At the DFT-r2SCAN level, orthorhombic Mg56Si7CN48 (F222, No. 22) shows a mass density of 2.97 g/cm^3, a formation energy ΔEcp relative to the most competing phases of 107 meV per atom and a crystal binding energy relative to isolated atoms of 4.19 eV atom⁻¹. According to DFT-r2SCAN, Co2Al3 (P-3m1) has a mass density of 4.93 g/cm^3, a formation energy ΔEcp relative to the most competing phases of 127 meV per atom, a crystal binding energy relative to isolated atoms of 4.40 eV atom⁻¹ and an electronic DOS g(EF) of 0.69 per eV per atom. According to DFT-r2SCAN, monoclinic BaHg12Cd11O24 (C2/m, No. 12) has a mass density of 8.66 g/cm^3, a formation energy ΔEcp relative to the most competing phases of 11 meV per atom and a crystal binding energy relative to isolated atoms of 2.74 eV atom⁻¹. At the DFT-r2SCAN level, Ti5VCo4 (P4/mmm) shows a mass density of 6.38 g/cm^3, a formation energy ΔEcp relative to the most competing phases of 19 meV per atom, a crystal binding energy relative to isolated atoms of 4.99 eV atom⁻¹ and an electronic DOS g(EF) of 0.68 per eV per atom. At the r2SCAN+rVV10 level, rhombohedral NaPt4S8 (R-3m, No. 166) shows a mass density of 6.30 g/cm^3, a formation energy ΔEcp relative to the most competing phases of 59 meV per atom, a crystal binding energy relative to isolated atoms of 4.33 eV atom⁻¹ and an electronic DOS g(EF) of 0.46 per eV per atom. According to DFT-r2SCAN, Mg (P63/mmc) (no spin) has a mass density of 1.72 g/cm^3, a crystal binding energy relative to isolated atoms of 1.63 eV atom⁻¹ and an electronic DOS g(EF) of 0.414 per eV per atom. When Mg (hcp, P63/mmc) is measured, the cohesive energy is 1.53 eV per atom (0 K). When Mg (hex, P63/mmc) is measured, the density is 1.74 g/cm³. According to DFT-r2SCAN, InAsTe3 (P21/m) has a mass density of 6.08 g/cm^3, a formation energy ΔEcp relative to the most competing phases of 39 meV per atom and a crystal binding energy relative to isolated atoms of 2.60 eV atom⁻¹. According to DFT-r2SCAN, cubic K3BiTe3 (P213, No. 198) has a mass density of 4.14 g/cm^3, a formation energy ΔEcp relative to the most competing phases of -18 meV per atom and a crystal binding energy relative to isolated atoms of 2.63 eV atom⁻¹.